Compound & Space group & Case & Theory & Remark & Result \\
\hline
orthorhombic Au3Pd4V2 & Immm & - & r2SCAN & - & max. atomic moment 1.73 Bohr magnetons; magnetisation μ_0M 0.00 T; magnitude of the spin polarisation P at the Fermi energy 0.00 %; E(lowest non-FM order) − E(FM) -143 meV per magnetic atom \\
rhombohedral NiCdMg3Ca2S7 & R3m & - & r2SCAN & - & max. atomic moment 1.47 Bohr magnetons; magnetisation μ_0M 0.00 T; E(lowest non-FM order) − E(FM) -14 meV per magnetic atom \\
orthorhombic Y2La3Si5 & Pnma & - & r2SCAN & - & E_f -0.82 eV atom⁻¹ \\
rhombohedral CsMgB3F12 & R-3c & - & G0W0 from r2SCAN & - & calculated direct–fundamental quasiparticle gap difference (G₀W₀, electron–hole interaction neglected) 0.00 eV \\
Mg2BeSi3N6 & P1 & - & AFQMC on the volume (with the RPA's size correction) & - & V_0 (AFQMC) 9.84 Å³/atom; ΔV/V (AFQMC − DFT) 0.6 %; bulk modulus from auxiliary-field quantum Monte Carlo 201 GPa \\
orthorhombic InZn2PTe2 & Imm2 & - & r2SCAN+rVV10 & - & G 27 GPa; elastic modulus 71 GPa \\
ZrCo4Cd & F-43m & - & r2SCAN & - & max. atomic moment 1.76 Bohr magnetons; magnetisation μ_0M 0.83 T; magnitude of the spin polarisation P at the Fermi energy 67 %; E(lowest non-FM order) − E(FM) 44.7 meV per magnetic atom \\
orthorhombic InRuCa3P4 & Cmc21 & - & r2SCAN & - & E_f -1.00 eV atom⁻¹ \\
monoclinic NbZrO4 & C2/m & - & HSE06 & - & calculated lowest direct bandgap 1.70 eV; calculated fundamental gap including spin–orbit effects 1.40 eV \\
Sr3SnOSe4 & Pmc21 & - & r2SCAN & - & magnetic moment 0.00 μB per atom \\
monoclinic InCuBa2S4 & P21/c & - & r2SCAN & - & volume 25.8 Å³/atom \\
monoclinic TiInF4 & P21 & - & r2SCAN+U & the magnetic order is undecided & magnetic moment 0.17 μB per atom \\
rhombohedral Al2NbTi2 & R-3m & - & r2SCAN & - & theoretical density 4.71 g/cm^3; energy relative to competing phases 203 meV atom⁻¹; E_coh 4.80 eV atom⁻¹; N(E_F) 0.77 per eV per atom \\
orthorhombic NaSbN2 & Pna21 & - & r2SCAN & - & volume 15.6 Å³/atom \\
trigonal Fe2Ni4Ca2K3O16 & P-3m1 & double counting: following, bands: r2scan, kelvin: 600 & r2SCAN+DMFT at 600 K & - & magnetic-ion contribution to the states at the poorer edge of the DMFT gap (0 if there is no gap or a wide band sets it) 0.00 % \\
rhombohedral Mo2AlCuN4 & R-3m & - & r2SCAN & - & B_0 282 GPa \\
orthorhombic NiMgO2 & Pnnm & - & r2SCAN+U & - & calculated lowest direct bandgap 3.36 eV \\
hexagonal ThPH & P63/mmc & (10-12) surface plane & LDA & - & surface energy σ 1.56 J/m2 \\
orthorhombic Bi3RhCa3 & Immm & - & r2SCAN & the magnetic order is undecided & max. atomic moment 0.49 Bohr magnetons; magnetisation μ_0M 0.03 T; magnitude of the spin polarisation P at the Fermi energy 18 %; E(lowest non-FM order) − E(FM) 0.0 meV per magnetic atom \\
monoclinic ErEuCe3N5 & Cm & - & r2SCAN & - & volume 15.9 Å³/atom \\
monoclinic MnV3C2 & Pc & - & r2SCAN & - & B_0 208 GPa \\
monoclinic MoScO4F & C2/c & (100) surface plane & r2SCAN & - & surface energy σ 0.58 J/m2 \\
rhombohedral Bi2PbAg2Ba4Te4Se2 & R-3m & - & HSE06 with spin-orbit coupling & - & difference between the direct and fundamental band gaps (HSE06+SOC) 0.14 eV; decrease in the HSE06 bandgap on including SOC 0.08 eV; band gap calculated using HSE06 without spin–orbit coupling 0.21 eV \\
monoclinic FeTlO2 & P21 & - & r2SCAN+U & - & max. atomic moment 3.69 Bohr magnetons; magnetisation μ_0M 0.00 T; E(lowest non-FM order) − E(FM) -282 meV per magnetic atom \\
CuHgO2 & P41212 & - & r2SCAN+U & - & theoretical density 8.72 g/cm^3 \\
tetragonal V2IrO6 & P42/mnm & - & r2SCAN+U & - & volume 10.2 Å³/atom \\
CrTiN & P4/nmm & - & r2SCAN & - & lowest zone-centre optical mode frequency 184 cm-1; highest zone-centre vibrational wavenumber excluding the longitudinal-optical (LO) shift 655 cm-1 \\
hexagonal CuPdC & P63/mmc & - & r2SCAN & - & volume 12.5 Å³/atom \\
triclinic VLa2Te5 & P1 & - & r2SCAN+rVV10 & - & E_f -1.36 eV atom⁻¹ \\
orthorhombic In2MgSrO5 & Pbam & - & r2SCAN & - & volume 13.0 Å³/atom \\
cubic Al16Fe32WV15 & Im-3m & - & r2SCAN & - & volume 11.4 Å³/atom \\
cubic Fe12BaCs2O20 & Fm-3 & - & r2SCAN+U & - & magnetic moment 0.00 μB per atom \\